Calculated properties

When a gold substitutional on tungsten in orthorhombic WP$_{2}$ (substituted fraction x = 1/12) is calculated with r2SCAN+rVV10, the density of states within about 0.4 eV of the Fermi energy is 0.210 states/eV per atom. We ran r2SCAN+rVV10 on FeNiZn$_{2}$ [P4/mmm] and found that its density of states within about 0.2 eV of the Fermi energy is 0.422 states/eV per atom, its average Fermi velocity is 4.966 10⁵ m/s, its spin polarisation in the vicinity of the Fermi level is -32.75 % and its maximum spin magnetic moment on a single atom is 2.805 Bohr magnetons. We ran PBEsol+DMFT on CaAgRhH6 [F-43m] and found that its maximum long-time d-shell magnetic moment in the paramagnetic phase is 0.019 Bohr magnetons and its largest unscreened (instantaneous) d-shell local moment is 1.063 Bohr magnetons. We ran optB88-vdW on the (110) surface plane of MoRh$_{3}$Zn$_{2}$ [P4/mmm] (d$_{slab}$ = 6.0 Å) and found that its E$_{vac}$ − E$_{F}$ is 4.53 eV. When a neutral H interstitial in Hf4NbN4 [I4/m] (36-atom cell) is calculated with r2SCAN, the density of states within about 0.4 eV of the Fermi energy is 0.273 states/eV per atom. We ran PBEsol+DMFT on a (001)-oriented film of Co$_{3}$PtNi$_{2}$ (about 10 Å thick, with iron in place of the outermost cobalt) and found that its calculated bandgap is 0.00 eV. When the (100) surface plane of Ti$_{3}$Se [I$\bar{4}$] (d$_{slab}$ = 10.1 Å) is calculated with r2SCAN, the E$_{vac}$ − E$_{F}$ is 3.26 eV. We ran PBEsol on a phosphorus substitutional on selenium in a sheet of Nb$_{2}$WS$_{4}$Se$_{2}$ (substituted fraction x = 1/8) and found that its substitutional energy is 1.58 eV. We ran PBEsol+DMFT on the (100) surface plane of MnFe$_{2}$Ni$_{3}$ [P4/nmm] (d$_{slab}$ = 3.5 Å) and found that its maximum long-time d-shell magnetic moment in the paramagnetic phase is 3.937 Bohr magnetons and its largest unscreened (instantaneous) d-shell local moment is 4.016 Bohr magnetons. When a neutral Cu interstitial in Na3HgF6 [R3] (30-atom cell, from the pure elements) is calculated with HSE06 (remark: doubtful: it includes the strain energy of another functional's geometry), the defect formation energy is -7.48 eV. We ran r2SCAN on a zirconium substitutional on niobium (next to 12 Cr, 3 Nb and 1 W) in Nb$_{3}$WCr$_{8}$ [P3m1] (substituted fraction x = 1/9) and found that its substitutional energy is 0.09 eV. We ran PBEsol on the (100) surface of KNaCdSnS4 [I-4] (10.5 Å film) and found that its calculated bandgap is 1.94 eV. When CsMgTlCl6 [P312] is calculated with r2SCAN, the conduction-band effective mass is 1.20 m0. We ran r2SCAN on TiPt2Cu [P4/mmm] and found that its density of states within about 0.2 eV of the Fermi energy is 0.353 states/eV per atom and its average Fermi velocity is 5.442 10⁵ m/s. When Fe$_{2}$PtCo$_{4}$Ni$_{2}$ [C2/m] is calculated with MACE-MPA-0 (machine-learned potential), the V/N is 11.8 A^3/atom. When Ni$_{2}$AgIn$_{2}$ [P$\bar{3}$m1] is calculated with PET-OMat-S (machine-learned potential), the VRH shear modulus G is 29.41 GPa, the E$_{Hill}$ is 79.96 GPa, the C11 is 133.1 GPa, the C12 is 87.97 GPa, the C13 is 58.37 GPa and the C33 is 177.9 GPa.